DFT results

According to HSE06, a neutral As-on-Ga antisite (site 1 of 2) in InGaAs2 (I-42m) (32-atom cell, from the pure elements) (remark: doubtful: it includes the strain energy of another functional's geometry) has a formation energy E_f of 2.5 eV.
At the SevenNet-l3i5 (machine-learned potential) level, a neutral C vacancy in TaC (P63/mmc) (36-atom cell, Ta-rich) shows a formation energy E_f of 0.2 eV.
According to r2SCAN, the neutral Ru vacancy (VRu) (14-fold site) in Ga₄PtRu₃ (R3̄m) (32-atom supercell, referenced to the pure elements) has a formation energy E_f of 0.7 eV.
According to PBEsol, a neutral As-on-In antisite defect (AsIn) (next to 2 As and 2 Sb) in In₅AsSb₄ (Cm) (30-atom supercell, referenced to the pure elements) has a formation energy E_f of 1.3 eV.
At the HSE06+D3(BJ) level, the neutral Se vacancy (VSe) (site 5 of 7) in Sn₂Hf₃S₃Se₇ (P3m1) (45-atom supercell, referenced to the pure elements) (remark: doubtful: it includes the strain energy of another functional's geometry) shows a formation energy E_f of 1.7 eV.
At the SOGGA level, the neutral Sc vacancy (VSc) (8-fold site) in CuIr₂Sc₃ (P4/mmm) (24-atom supercell, referenced to the pure elements) (remark: doubtful: it includes the strain energy of another functional's geometry) shows a formation energy E_f of 4.6 eV.
At the optB88-vdW level, the neutral Ta vacancy (VTa) in NbTa₄ (I4/m) (25-atom cell, Nb-rich growth conditions) (remark: doubtful: it includes the strain energy of another functional's geometry) shows a formation energy E_f of 3.0 eV.
At the MACE-MPA-0 (machine-learned potential) level, the neutral Zn vacancy (VZn) (site 1 of 4) in Zn₄S₃Te (R3m) (32-atom supercell, referenced to the pure elements) shows a formation energy E_f of 2.1 eV.
According to HSE06, a neutral Al-on-Cu antisite in LiCuAl2Se4 (I-4) (64-atom cell, from the pure elements) (remark: doubtful: it includes the strain energy of another functional's geometry) has a formation energy E_f of 2.6 eV.
At the PBEsol level, neutral interstitial H (Hᵢ) in MnCaOS (Cmc2₁) (32-atom supercell, referenced to the pure elements) (remark: not the ground state) shows a formation energy E_f of 0.1 eV.
At the PBEsol level, the neutral Al vacancy (Vac_Al) (14-fold site) in Al₃V₂ (C2/m) (30-atom cell, V-rich growth conditions) shows a formation energy E_f of 2.3 eV.
According to PET-OMAD-S (machine-learned potential), the neutral Se vacancy (VSe) (next to 3 Ti) in Mo₃TiSe₂Te₆ (P3m1) (36-atom supercell, referenced to the pure elements) (remark: doubtful: it includes the strain energy of another functional's geometry) has a formation energy E_f of 1.3 eV.
At the MACE-MPA-0 (machine-learned potential) level, a neutral Te interstitial in Y6Sb2As3Te (P-1) (36-atom cell, from the pure elements) shows a formation energy E_f of 2.8 eV.
At the WC level, the neutral Au vacancy (VAu) in Au₂YMg (P4/mmm) (32-atom supercell, referenced to the pure elements) (remark: doubtful: it includes the strain energy of another functional's geometry) shows a formation energy E_f of 1.9 eV.
At the PBEsol level, the neutral Al vacancy (VAl) in AlInY₂N₄ (Pm) (32-atom supercell, referenced to the pure elements) shows a formation energy E_f of 7.9 eV.
According to r2SCAN, the neutral Pb self-interstitial (Pbᵢ) in Pb₂Se₅ (P1) (35-atom cell, Pb-rich growth conditions) has a formation energy E_f of -0.3 eV.